Compound & Symmetry & Case & Functional & Remark & Thermopower S with 1e+18 carriers/cm³ at 600 K [μV/K] & Thermopower S with 1e+19 carriers/cm³ at 600 K [μV/K] & Thermopower S with 1e+20 carriers/cm³ at 600 K [μV/K] & Thermopower S with 1e+21 carriers/cm³ at 600 K [μV/K] \\
\hline
Ba$_2$SiS$_4$ & Pnma & free carriers (electrons) & r²SCAN + spin-orbit coupling & - & -632 & -434 & -239 & -80 \\
BiV$_3$O$_9$ & C222$_1$ & free carriers (electrons) & HSE06 + spin-orbit coupling & The electrons are so heavy that they may hop rather than move in bands, which the calculation assumes & -773 & -574 & -375 & -173 \\